Task: estimate the r²SCAN+rVV10 result for the band of the Si-O stretch of OH bonded to Si (3 modes per cell) at the reacting site before the step O-H* + SiMe3Cl → O-SiMe3* + HCl on a-SiO₂ with 4.1 surface OH sites per nm² (A_cell = 1.5 nm²) (remark: such values missed their lab check in r2SCAN+rVV10; one small patch, and a learned potential made the glass).
Answer: harmonic wavenumber (intensity-weighted mean) 955 cm-1 and harmonic wavenumber with D in place of H 946 cm-1